Simulation summary

At the DFT (r2SCAN) level, W substituting for Al at the Σ3 (112)[1-10] symmetric tilt grain boundary in CsCl-type IrAl (most stable site, one solute atom per 0.88 nm²) shows a shortest W-Ir distance from the solute of 2.52 Å, a shortest W-Al distance from the solute of 2.89 Å, a Bader charge of the W solute of 1.14 e, a Hirshfeld magnetic moment of the W solute of 0.00 μB and a Voronoi volume of the W solute of 14.4 Å³.